In the lab, Au (fcc, Fm-3m) shows a mean surface energy of 1.4 J/m² (solid surface tension). LDA predicts that a fcc Au(111) slab (thickness t = 7.1 Å) (remark: doubtful: it includes the strain energy of another functional's geometry) has a surface formation energy of 1.17 J m-2.
PBEsol gives a ScZr$_{2}$C$_{3}$(001) slab (space group I4/mmm) (thickness t = 6.9 Å) (remark: doubtful: it includes the strain energy of another functional's geometry) a surface formation energy of 1.81 J m-2.
PBE gives a TaGeSi(0001) slab (space group P3$_{2}$12) (thickness t = 6.7 Å) (remark: doubtful: it includes the strain energy of another functional's geometry) a surface formation energy of 2.03 J m-2.
PBEsol predicts that a ThPd$_{2}$Si$_{2}$(100) slab (space group I4/mmm) (thickness t = 10.4 Å) has a surface formation energy of 1.86 J m-2.
r²SCAN predicts that a hexagonal close-packed Li(0001) slab (thickness t = 10.0 Å) has a surface formation energy of 0.50 J m-2.
PBE gives the (001) surface of FeAsS (space group P21/c) (8.0 Å film) (remark: doubtful) a surface formation energy of 1.07 J m-2.
SevenNet-0 (machine-learned potential) predicts that a LaAg$_{2}$(110) slab (space group Imma) (thickness t = 8.0 Å) has a surface formation energy of 0.80 J m-2.
PBEsol gives an In$_{6}$P$_{5}$As(010) slab (space group Cm) (thickness t = 6.3 Å) a surface formation energy of 0.74 J m-2.
vdW-DF-cx gives a FeCo$_{2}$(001) slab (space group Cmcm) (thickness t = 10.2 Å) (remark: doubtful: it includes the strain energy of another functional's geometry) a surface formation energy of 2.81 J m-2.
MACE-MPA-0 (machine-learned potential) gives a NiAs-type CrTe(10$\bar{1}$0) slab (thickness t = 3.6 Å) a surface formation energy of 0.39 J m-2.
PET-OMAD-S (machine-learned potential) predicts that a Sr$_{2}$HfZrN$_{4}$(010) slab (space group C2/m) (thickness t = 8.3 Å) has a surface formation energy of 1.67 J m-2.
WC predicts that an ordered Cd$_{0.5}$Zn$_{0.5}$O(11$\bar{2}$0) slab (space group P3m1) (thickness t = 6.9 Å) (remark: doubtful: it includes the strain energy of another functional's geometry) has a surface formation energy of 0.70 J m-2.
PBE+D4 gives an ordered AlP$_{0.5}$As$_{0.5}$(11$\bar{2}$0) slab (space group P3m1) (thickness t = 5.9 Å) (remark: doubtful: it includes the strain energy of another functional's geometry) a surface formation energy of 1.01 J m-2.
LDA predicts that an InGaAlAs$_{3}$(100) slab (space group Imm2) (thickness t = 10.3 Å) (remark: doubtful: it includes the strain energy of another functional's geometry) has a surface formation energy of 0.81 J m-2.
Stillinger-Weber (force field) gives an ordered Cd$_{0.8}$Hg$_{0.2}$S(11$\bar{2}$0) slab (space group R3m) (thickness t = 8.3 Å) a surface formation energy of 0.87 J m-2.
LDA gives a RuNiGe$_{2}$(100) slab (space group P2$_{1}$) (thickness t = 14.3 Å) (remark: doubtful: it includes the strain energy of another functional's geometry) a surface formation energy of 1.95 J m-2.
LDA predicts that the (110) surface of gamma-TiAl (space group P4/mmm) (12.0 Å film) (remark: doubtful: it includes the strain energy of another functional's geometry) has a surface formation energy of 1.94 J m-2.
PBEsol gives a Co$_{2}$NiSi$_{6}$(11$\bar{2}$0) slab (space group P$\bar{3}$m1) (thickness t = 5.7 Å) a surface formation energy of 1.88 J m-2.
PBEsol predicts that an ordered W$_{0.5}$Mo$_{0.5}$Si$_{2}$(100) slab (space group C2/m) (thickness t = 7.8 Å) has a surface formation energy of 2.67 J m-2.
SevenNet-l3i5 (machine-learned potential) gives the (11-20) surface of Hf2CH (space group R-3m) (9.8 Å film) a surface formation energy of 1.83 J m-2.
LDA gives an AuCuIn$_{8}$(010) slab (space group C222) (thickness t = 17.9 Å) (remark: doubtful: it includes the strain energy of another functional's geometry) a surface formation energy of 0.62 J m-2.
Measurements on TiO2 (rutile, P42/mnm) find a mean surface energy of 2.2 J/m² (calorimetry). PBEsol predicts that the (100) facet of TiO$_{2}$(B) (space group C2/m) (thickness t = 17.5 Å) has a surface formation energy of 0.83 J m-2.
PBEsol predicts that a Mn$_{2}$As(100) slab (space group P4/nmm) (thickness t = 5.3 Å) has a surface formation energy of 1.72 J m-2.
PET-MAD-S 1.6 (machine-learned potential) gives a CdHgZnS$_{3}$(11$\bar{2}$0) slab (space group P3m1) (thickness t = 4.1 Å) a surface formation energy of 0.29 J m-2.